First-principles data

We ran PET-OMat-S (machine-learned potential) on cobalt digermanide (CoGe2) (space group Pnnm) and found that its energy per atom referenced to the I4/mcm structure is 62.05 meV atom⁻¹.